DFT results

ordered PtS₀.₅Se₁.₅ (space group P2₁/m), under uniaxial strain of -1% in the [001] direction by GFN1-xTB (tight binding) (remark: doubtful: it relaxed to a cell whose proportions differ from the given one's by over 8%) → electronic DOS in a window of about ±0.4 eV centered on the Fermi energy 0.142 states/eV per atom, strain energy Es 0.067 meV atom⁻¹, stress along the uniaxial loading direction (positive for tension) -0.110 GPa
ordered W₀.₅Mo₀.₅N (space group Pmma) by PBE (remark: doubtful: the cells may differ in a second way, such as a distortion that only some of them made, so their differences needn't come from the stated change) → electronic DOS in a window of about ±0.4 eV centered on the Fermi energy 0.446 states/eV per atom, energy relative to the Cm ordering 8.262 meV atom⁻¹
Pt3Ni5Ge2Si2 (space group P3m1) by PBE → electronic DOS in a window of about ±0.4 eV centered on the Fermi energy 0.427 states/eV per atom
Co₉NbTa₂ (space group P3̄m1), under 5 GPa pressure by revTPSS → electronic DOS in a window of about ±0.4 eV centered on the Fermi energy 0.906 states/eV per atom